Calculated properties

Within PBEsol, the (1 1 0) surface plane of ordered Hf0.5Ti0.5Se2 [I4_1/amd] (9.3 Å film) is found to have an ionization potential of 6.0 eV.

Bi3SbTe6 [Pm] was studied in PET-MAD-S 1.6+D3(BJ) (machine-learned potential), where its volume equals 35 Å³ per atom.

Hf4Sn2SiGeO16 [P-4m2] was studied in r²SCAN, where its hole mass (harmonic mean over directions) equals 1.470 m_e.

F substituting for O (next to 2 Ta) in TaNbO5 [Pm] (1 in 20) was studied in SevenNet-0+D3(BJ) (machine-learned potential), where its substitution energy equals -0.6 eV.

Within PBE0, O substituting for N in LiCa3MgB3N6 [R-3m] (1 in 12) is found to have a calculated gap between filled and empty levels of 1.708 eV, a net spin moment of the cell of 1 μB and a largest spin moment on one atom of 0.070 μB.

Within r2SCAN+rVV10, a 2D sheet of SnSSe [P3m1] (5 layers) (remark: doubtful) is found to have an ionization potential of 6.5 eV.

Within PBE, the (1 1 0) surface plane of D03-ordered Fe3Co (6.0 Å film) (remark: doubtful) is found to have a density of states within about 0.2 eV of the Fermi level of 0.877 states/eV per atom and a spin polarisation near the Fermi level of -51.20 %.

The (10-10) surface plane of MnBi [P6_3/mmc] (7.5 Å film) was studied in PBE, where its mean distance to the nearest neighbour equals 2.784 Å, its distance between the film's outermost nuclei equals 6.242 Å and its shortest distance between two atoms equals 2.724 Å.

Within PBEsol, the (10-10) surface plane of ZrN [P6_3/mmc] (11.0 Å film) is found to have a mean distance to the nearest neighbour of 2.230 Å, a distance between the film's outermost nuclei of 9.597 Å and a shortest distance between two atoms of 2.186 Å.

Within PBEsol, Ni2CuAg3 [Amm2] is found to have a mean distance from Ag to its 12 nearest neighbours of 2.717 Å.

In substituting for Ge in a sheet of SnGeSe4 (16.7% In) was studied in HSEsol (remark: doubtful: the k-mesh, or the interpolation on it, may be too coarse), where its calculated widest gap near the Fermi level equals 0.598 eV, its calculated gap between filled and empty levels equals 0.101 eV, its net spin moment of the cell equals 1 μB and its largest spin moment on one atom equals 0.054 μB.

Within LDA, the (11-20) surface plane of ordered Cd0.5Zn0.5Te [P3m1] (8.8 Å film) (remark: doubtful: it includes the strain energy of another functional's geometry) is found to have a surface energy of 0.3 J/m².